Calculated properties

Within r2SCAN meta-GGA, BeGe2O5 (Pnnm) is found to have a bulk modulus of 174 GPa. Within r2SCAN+rVV10, Sr2Ca2Be3(SO4)F12 (P-4m2, no. 115) is found to have a bulk modulus of 79 GPa. Within r2SCAN meta-GGA, Ca3ZnC (Pm-3m, no. 221) is found to have a bulk modulus of 42 GPa. LiZnN (F-43m) was studied in r2SCAN+rVV10, where its bulk modulus equals 132 GPa. Within r2SCAN meta-GGA, Ca3Pd12Ag (Im-3m, no. 229) is found to have a bulk modulus of 119 GPa. HgCd2ZnO4 (P1, no. 1) was studied in r2SCAN meta-GGA, where its bulk modulus equals 80 GPa. RuPdZn6 (Fm-3m, no. 225) was studied in r2SCAN meta-GGA, where its bulk modulus equals 146 GPa. Zr2NbC3 (C2/m) was studied in r2SCAN meta-GGA, where its bulk modulus equals 258 GPa.